Formula, Case, Method, Remark, Isotropic hyperfine parameter a for ²⁷Al [MHz], b(²⁷Al) = (A_∥ − A_iso)/2 [MHz]
sapphire (Al₂O₃), "complex of a Mg substitutional on Al and a Hf substitutional on Al, charge +1, spin 1/2, about C1 symmetry, nucleus: Al with 6 O at 1.85 to 1.95 Å, 3.28 Å from the atom with the most spin", HSE, the isotropic part lacks core polarization, -9.07, 0.64
w-AlN, "Sb substitutional on N, charge +3, spin 3/2, about C3v symmetry, nucleus: Al with 3 N at 1.82 to 1.83 Å and 1 Sb at 2.55 Å, 2.55 Å from the atom with the most spin, mean of 3 alike", DD-PBE0 on HSE06 geometries, the ground state is unsure; the isotropic part lacks core polarization, -5.80, 4.18